When Sr2TiSnO6 (space group I4/m) (at 4 GPa) is calculated with GGA-PBE, the unit-cell edge length a is 5.604 Å, the unit-cell edge length c is 8.063 Å, the density is 5.743 g/cm³, the avg. NN distance rNN is 2.099 Å, the shortest Ti nearest-neighbour distance is 1.961 Å and the longest Ti–X distance (X = first-shell neighbor) is 1.966 Å. When trigonal BaGaGeH (space group No. 156) (biaxially strained by +1.5% in the (11-20) plane) is calculated with PET-OMat-S (machine-learned potential), the volume per atom is 22.3 Å3/atom. When trigonal Mg2Cd4S3Te3 (space group No. 156) is calculated with PET-OMat-S (machine-learned potential), the formation energy is -0.71 eV atom⁻¹. When orthorhombic Ta6NbC7 (space group No. 71) (biaxially strained by -1% in the (001) plane) is calculated with r²SCAN, the average DOS within approximately ±0.4 eV of the Fermi level is 0.302 states/eV per atom, the ΔE vs. the undeformed cell is 5.127 meV per atom and the average of the two in-plane principal stresses (tension taken as positive) is -7.427 GPa. When rhombohedral InAlPSb (space group No. 160) (biaxially strained by -1% in the (0001) plane) is calculated with r2SCAN+D3(BJ), the ΔE vs. the undeformed cell is 2.396 meV per atom and the average of the two in-plane principal stresses (tension taken as positive) is -1.406 GPa. We ran LDA on tetragonal AlNbCo6 (space group No. 123) and found that its average DOS within approximately ±0.2 eV of the Fermi level is 1.287 states/eV per atom, its spin polarisation near the Fermi level is -19.97 % and its largest on-site spin moment is 0.569 μB. When orthorhombic PdHg2Zn (space group No. 25) (biaxially strained by -3% in the (001) plane) is calculated with optB88-vdW, the theoretical Eg is 0.00 eV. When a sheet of TaIrTe4 (+0.5% biaxial strain in its plane) is calculated with GGA-PBEsol, the CBM depth below vacuum is 4.37 eV.